Simulation summary

Task: estimate the PBEsol on HSE06 geometries result for the complex formed by substitutional selenium and substitutional gold (Se<sub>Si</sub>–Au<sub>Si</sub>) in Si-I (charge 0, spin 1/2, about Cs symmetry, nucleus: Se with 3 Si at 2.42 Å and 1 Au at 2.76 Å, part of the defect, 2.76 Å from the atom with the most spin) (remark: not a gapped ground state in this method; sensitive to the k-mesh).
Answer: spin-up minus spin-down electron count in the atom's Voronoi cell 0.014 electrons

Q: What does HSE06 give for the complex formed by a zirconium substitutional on hafnium and a zirconium substitutional on hafnium (Zr<sub>Hf</sub>–Zr<sub>Hf</sub>) in monoclinic HfO<sub>2</sub> (charge -1, spin 1/2, about C1 symmetry, nucleus: Zr with 7 O at 2.09 to 2.30 Å, part of the defect and with the most spin)?
A: The spin-up minus spin-down electron count in the atom's Voronoi cell is 0.319 electrons, the integrated s spin density inside the atomic PAW sphere is 0.027 electrons, the d-projected spin magnetization within the atom's PAW sphere is 0.237 electrons and the f-projected spin magnetization within the atom's PAW sphere is 0.001 electrons.

Q: What does r2SCAN on HSE06 geometries give for the complex formed by a native carbon interstitial and a vanadium substitutional on silicon in 4H-CSi (4H polytype, charge +1, spin 1, on the quasi-cubic site of Si, about C3v symmetry, nucleus: Si with 4 C at 1.85 to 1.90 Å, 3.21 Å from the atom with the most spin, mean of 6 alike) (remark: the ground state is unsure)?
A: The spin-up minus spin-down electron count in the atom's Voronoi cell is 0.007 electrons.